DFT results

clean Ta(110) single-crystal surface, ordered monolayer of the alcohol C8H18O (R-OH → RO* + ½ H2, R = octyl), surface density 3.72 molecules per nm², 2 in each cell; optB88-vdW on rev-vdW-DF2 geometries (remark: not checked against measurements); SAM formation energy per molecule vs the unfunctionalized surface and gas-phase precursor (negative if exothermic) -3.09 eV
pristine AlN(10-10), ordered monolayer of the alcohol C18H38O (R-OH → RO* + H*, R = octadecyl, H* on a surface anion), surface density 2.59 molecules per nm², 2 in each cell; optB88-vdW on rev-vdW-DF2 geometries (remark: not checked against measurements); SAM formation energy per molecule vs the unfunctionalized surface and gas-phase precursor (negative if exothermic) -5.23 eV
bare wurtzite ZnO(10-10), ordered monolayer of the alcohol C4H10O (R-OH → RO* + H*, R = butyl, H* on a surface anion), 3.98 molecules per nm², 2 per cell; r2SCAN+rVV10 on rev-vdW-DF2 geometries (remark: not checked against measurements; protons moved, so the layer isn't quite the equation's product); SAM formation energy per molecule vs the unfunctionalized surface and gas-phase precursor (negative if exothermic) -1.77 eV